First-principles data

The (11-20) surface of PtNi3Cu2Al4 (P3m1) (4.0 Å film) was studied in LDA, where its work function Φ equals 4.7 eV.
Within HSE06, the (001) surface of PdAg2 (I4/mmm) (11.8 Å film) (remark: doubtful) is found to have a work function Φ of 4.2 eV.
Within LDA, the tetragonal GaPd2SnSr(100) surface (P4/nmm) (9.2 Å film) is found to have a work function Φ of 3.6 eV.
the cubic CuSn2(111) surface (Fm-3m) (18.5 Å film) was studied in GGA-PBEsol, where its work function Φ equals 4.2 eV.
Within GGA-PBEsol, the monoclinic In8Sn3(100) surface (C2/m) (15.3 Å film) is found to have a work function Φ of 4.0 eV.
the monoclinic Al7Ca3Mg2(100) surface (C2/m) (4.6 Å film) was studied in HSE06, where its work function Φ equals 3.4 eV.
Within HSE06, the tetragonal AgBaGe2Mg(100) surface (I-4m2) (9.0 Å film) is found to have a work function Φ of 3.3 eV.
the hexagonal In5Sr(10-10) surface (P6/mmm) (13.4 Å film) was studied in GGA-PBEsol, where its work function Φ equals 4.0 eV.
the tetragonal Co4Ge6Mg(001) surface (I-42m) (4.3 Å film) was studied in r²SCAN, where its work function Φ equals 5.0 eV.
Within GGA-PBEsol, the hexagonal LuRhSn(10-10) surface (P-62m) (19.5 Å film) is found to have a work function Φ of 3.9 eV.
Within GGA-PBEsol, the hexagonal N4Nb2TaV(11-20) surface (P-6m2) (7.2 Å film) is found to have a work function Φ of 4.1 eV.
Within rev-vdW-DF2, a film with its surfaces parallel to the (110) planes of GaPdRhZn (about 8 Å thick, with Al for the outermost Ga) is found to have a work function Φ of 5.1 eV.
A film with its surfaces parallel to the (101) planes of Au2NiZn3 (about 9 Å thick (on the ordered crystal's own axes), with Ag for the outermost Au) was studied in r²SCAN, where its work function Φ equals 4.1 eV.
Within rev-vdW-DF2, the tetragonal AgY4Zn(110) surface (P4/mmm) (10.0 Å film) is found to have a work function Φ of 3.3 eV.
The (110) surface of FeRhCoGa (F-43m) (6.2 Å film) was studied in r²SCAN, where its work function Φ equals 4.7 eV.
Within r²SCAN, the orthorhombic Al6CoRh2Ru3(001) surface (Immm) (6.3 Å film) is found to have a work function Φ of 4.8 eV.